{"formula": "BHS", "sg": "P3m1", "xc": "r2SCAN", "net moment [μB/atom]": 0.00}
{"formula": "ReCoNi4", "sg": "P-6", "xc": "r2SCAN", "net moment [μB/atom]": 0.00}
{"formula": "RbScVF6", "sg": "Imma", "xc": "r²SCAN+rVV10", "net moment [μB/atom]": 0.00}
{"formula": "CsMg4P3", "sg": "Amm2", "xc": "HSEsol", "net moment [μB/atom]": 0.00}
{"formula": "Cs2MnS2", "sg": "Ibam", "xc": "r2SCAN", "net moment [μB/atom]": 0.00}
{"formula": "RbMnTe2", "sg": "I-4m2", "xc": "PBE", "net moment [μB/atom]": 1.00}
{"formula": "FeCl3", "sg": "Pnma", "xc": "r²SCAN+rVV10", "net moment [μB/atom]": 0.00}
{"formula": "CsCrBr2Cl", "sg": "Cc", "xc": "r²SCAN+U", "net moment [μB/atom]": 0.00}
{"formula": "NH4Cu2F5", "sg": "Cc", "xc": "r2SCAN", "net moment [μB/atom]": 0.00}
{"formula": "half-Heusler LiInSn", "sg": "F-43m", "xc": "PBE", "net moment [μB/atom]": 0.00}
{"formula": "MgCr2TiO6", "sg": "R3", "xc": "r²SCAN+U", "net moment [μB/atom]": 0.60}
{"formula": "CrO", "sg": "Cmcm", "xc": "r²SCAN+U", "net moment [μB/atom]": 0.00}
{"formula": "Fe2Ir3Al", "sg": "P-3m1", "xc": "r2SCAN", "net moment [μB/atom]": 0.80}
{"formula": "Zn2Ru(CN)6", "sg": "P-31m", "xc": "r2SCAN", "net moment [μB/atom]": 0.00}
{"formula": "Sr3(OH)2F4", "sg": "I4/mmm", "xc": "r²SCAN+rVV10", "net moment [μB/atom]": 0.00}
{"formula": "Mg4TiGe3O12", "sg": "R3", "xc": "HSE06", "net moment [μB/atom]": 0.00}
{"formula": "ScTiSiP", "sg": "Cmcm", "xc": "r2SCAN", "remark": "the magnetic order is undecided", "net moment [μB/atom]": 0.04}
{"formula": "NbTcCl6", "sg": "C2", "xc": "r²SCAN+rVV10", "net moment [μB/atom]": 0.00}
{"formula": "Li2AlCrO4", "sg": "R-3m", "xc": "HSE06", "net moment [μB/atom]": 0.00}
{"formula": "Y2HgSe4", "sg": "Fd-3m", "xc": "r²SCAN+rVV10", "net moment [μB/atom]": 0.00}
{"formula": "double perovskite Sr2NiTeO6", "sg": "C2/m", "xc": "r²SCAN+U", "net moment [μB/atom]": 0.00}
{"formula": "CaZnFe4O8", "sg": "R3m", "xc": "r2SCAN", "net moment [μB/atom]": 0.71}
{"formula": "K2Ni2(TeO3)3", "sg": "R3m", "xc": "r²SCAN+U", "net moment [μB/atom]": 0.00}
{"formula": "Ca4LaAs3", "sg": "I4/mcm", "xc": "PBE", "net moment [μB/atom]": 0.00}
{"formula": "L21 GdAu2In", "xc": "r2SCAN", "remark": "the magnetic order is undecided", "net moment [μB/atom]": 0.00}
{"formula": "MnFeO3", "sg": "Pna2_1", "xc": "r²SCAN+U", "net moment [μB/atom]": 0.00}
{"formula": "Sn4GeTe4Se", "sg": "R3m", "xc": "r²SCAN+rVV10", "net moment [μB/atom]": 0.00}
{"formula": "CaIn2Se4", "sg": "R-3m", "xc": "HSE06", "net moment [μB/atom]": 0.00}
{"formula": "BaCuThPS2", "sg": "Cmcm", "xc": "HSE06", "net moment [μB/atom]": 0.00}
{"formula": "Be2AlF7", "sg": "C2/m", "xc": "r2SCAN", "net moment [μB/atom]": 0.00}
{"formula": "Li3Ga14", "sg": "R3m", "xc": "r2SCAN", "net moment [μB/atom]": 0.00}
{"formula": "AgIrO2", "sg": "R-3m", "xc": "vdW-DF3-opt2", "net moment [μB/atom]": 0.00}